Computed values

crystal  symmetry  expt.  theory  electronic dielectric permittivity εel (r2SCAN meta-GGA)
double perovskite Cs2AgInBr6  Fm-3m  -  r²SCAN  4.08
calcium ferrite-type CaAl2O4  Pnma  -  r²SCAN  3.34
ScAlSi2O7  C2  -  r²SCAN  3.18
BaB2O4  P21/c  -  r²SCAN  2.91
rubidium aluminum sulfate  No. 164  -  r²SCAN  2.26
TlK3O2  No. 115  -  r²SCAN  4.30
LiCl·H2O  No. 63  -  r²SCAN  2.58
CuLi3Cl4  No. 215  -  r²SCAN  2.77
Au3Er3Sb4  No. 220  -  r²SCAN  22.89
SrBa2Cl6  No. 164  -  r²SCAN  2.81
Ag2BiO3  Pnn2  -  r²SCAN  8.46
Au2SrO4  No. 88  -  r²SCAN  5.84
GaZnSbTe  No. 160  -  r²SCAN  11.11
rock-salt rubidium bromide  No. 225  electronic permittivity = 2.34 (square of refractive index)  r²SCAN  2.45
AlGeSe  No. 166  -  r²SCAN  7.57
ZnK4P2  No. 166  -  r²SCAN  4.24
Al2LuLaO6  No. 146  -  r²SCAN  4.10
TiZrLi4O6  No. 5  -  r²SCAN  4.00
copper thiophosphate  No. 31  -  r²SCAN  8.70
elpasolite LaNaCs2F6  No. 225  -  r²SCAN  2.24
Te2S7  C2  -  r²SCAN  8.31
ScCuTl2Br6  No. 225  -  r²SCAN  5.06
calcium borohydride  No. 5  -  r²SCAN  2.75
BiPb2O2I3  No. 99  -  r²SCAN  7.40